DFT results

compound  symmetry  case  functional  electron affinity (EA) [eV]
InSbO<sub>3</sub>  R-3, #148  sheet, 3L  HSEsol  2.01